Calculated properties

[r2SCAN shifted to the HSE06 gap] Mg3O6Se [R-3]: long-wavelength refractive index = 1.77, high-frequency relative permittivity = 3.12, refractive index at 589 nm = 1.79, long-wavelength Δn = 0.008, birefringence (λ = 589 nm) = 0.009, constringence = 48
[r2SCAN+rVV10 shifted to the HSE06 gap] C6H13Cl2NO2PtS [P-1]: long-wavelength refractive index = 1.76, high-frequency relative permittivity = 3.11, refractive index at 589 nm = 1.79, long-wavelength Δn = 0.101, birefringence (λ = 589 nm) = 0.115, constringence = 34
[r2SCAN+rVV10 shifted to the HSE06 gap] GaSe2 [Pm]: long-wavelength refractive index = 2.81, high-frequency relative permittivity = 7.92, refractive index at 589 nm = 3.03, long-wavelength Δn = 0.412, birefringence (λ = 589 nm) = 0.698, direct-transition absorption onset at α = 1 × 10⁴ cm⁻¹ = 1.04 eV
[r2SCAN+rVV10 shifted to the HSE06 gap] Tl3Ca2USe6 [C2/m]: long-wavelength refractive index = 2.73, high-frequency relative permittivity = 7.47, refractive index at 589 nm = 3.29, long-wavelength Δn = 0.153, birefringence (λ = 589 nm) = 0.230, direct-transition absorption onset at α = 1 × 10⁴ cm⁻¹ = 1.89 eV
[r2SCAN shifted to the HSE06 gap] K3S6Sc2U [C2/m]: long-wavelength refractive index = 2.59, high-frequency relative permittivity = 6.70, refractive index at 589 nm = 1.99, long-wavelength Δn = 0.615, birefringence (λ = 589 nm) = 0.407, direct-transition absorption onset at α = 1 × 10⁴ cm⁻¹ = 1.03 eV
[r2SCAN shifted to the HSE06 gap] Ag4K2Se3 [C2/m]: long-wavelength refractive index = 2.74, high-frequency relative permittivity = 7.48, refractive index at 589 nm = 2.75, long-wavelength Δn = 0.330, birefringence (λ = 589 nm) = 0.227, direct-transition absorption onset at α = 1 × 10⁴ cm⁻¹ = 0.66 eV
[r2SCAN shifted to the HSE06 gap] CaGa3LaO7 [P21]: long-wavelength refractive index = 1.81, high-frequency relative permittivity = 3.27, refractive index at 589 nm = 1.84, long-wavelength Δn = 0.028, birefringence (λ = 589 nm) = 0.028, constringence = 43
[r2SCAN shifted to the HSE06 gap] AgAl2B2O7 [C2]: long-wavelength refractive index = 1.84, high-frequency relative permittivity = 3.39, refractive index at 589 nm = 2.59, long-wavelength Δn = 0.144, birefringence (λ = 589 nm) = 2.078, direct-transition absorption onset at α = 1 × 10⁴ cm⁻¹ = 1.84 eV